DFT results

Task: estimate the PBEsol result for antipolar orthorhombic Pbca Hf₀.₅Zr₀.₅O₂ with a gallium cation fraction of 6.25% and a compensating oxygen-vacancy concentration of 1.56% of O sites (clamped to the polar phase's (111) plane at +1% biaxial strain, in its own lowest orientation, one quasi-random Hf15Zr15Ga2O63 cell) (remark: not checked against measurements).
Answer: smallest pseudocubic lattice constant 5.019 Å, intermediate edge length of the pseudocubic cell 5.079 Å and longest pseudocubic lattice parameter 5.237 Å

Task: estimate the HSE06 result for the monoclinic P21/c phase of HfO₂ with 12.5% of its cations replaced by cerium atoms grouped on neighbouring sites (stress-free, Hf28Ce4O64 cell) (remark: not checked against measurements).
Answer: smallest pseudocubic lattice constant 5.186 Å, intermediate edge length of the pseudocubic cell 5.204 Å and longest pseudocubic lattice parameter 5.363 Å

Task: estimate the r2SCAN+rVV10 result for antipolar orthorhombic (Pbca) ZrO2 with Y on 6.25% of the cation sites and Ta on 6.25% of the cation sites (clamped to the polar phase's (001) plane at -2% biaxial strain, in its own lowest orientation, one quasi-random Zr28Y2Ta2O64 cell) (remark: not checked against measurements).
Answer: smallest pseudocubic lattice constant 4.967 Å, intermediate edge length of the pseudocubic cell 5.168 Å and longest pseudocubic lattice parameter 5.267 Å

Task: estimate the HSE06 result for monoclinic (P21/c) HfO2 with La on 18.8% of the cation sites and compensating vacancies on 4.69% of the O sites (stress-free, one quasi-random Hf26La6O61 cell) (remark: not checked against measurements).
Answer: smallest pseudocubic lattice constant 5.240 Å, intermediate edge length of the pseudocubic cell 5.271 Å and longest pseudocubic lattice parameter 5.372 Å